First-principles data

When SrNbSbS6 (P312) (ε_[0001] = +3%, uniaxial) is calculated with LDA, the energy relative to the unstrained cell is 1.955 meV/atom and the uniaxial stress, positive in tension is 0.859 GPa.